DFT results

Task: estimate the r2SCAN+U result for cochromite (CoCr2O4).
Answer: energy gain ΔE of the spin-spiral (SS) state vs. the lowest collinear state 0.0 meV per magnetic atom, twist rate of the spin spiral 0 ° per nm, deviation from collinearity of the nearest mutually rotated spins in the spin spiral 0.00 deg and portion of the energy cost of twisting the magnetic order offset by frustrated couplings 40 %